Computed values

With DFT (LDA), we obtain for a C_N center in Zn2NBr (Pna2_1, No. 33) (1/8 substitution) a total spin moment ms of the cell of 1 μB and a max. atomic spin moment ms of 0.607 μB.